{"formula": "clean Cu2O(111) slab", "case": "surface Cu atom (bonded to O; 3.2 Å below the adsorbate-free surface's top heavy atom; one of 6 alike) beside reacted AlMe3 (split into CH3Al (on O), CH3 (on O) and CH3CuO (with CuO from the slab, with no bond to the surface)), coverage 0.81 per nm²", "xc": "PBEsol ΔSCF on r2SCAN+rVV10 geometries", "remark": "its lab check passed, but had no case like this; another termination may be more stable; the surface is metastable, as it has a lower form; includes a rearrangement of the slab; its calibration, in a metal, may not carry over; other products may be lower; less sure for a transition metal in a compound", "BE(Cu 2p3/2) relative to E_vac of the surface prior to adsorption (single-line experimental calibration) [eV]": 937.31}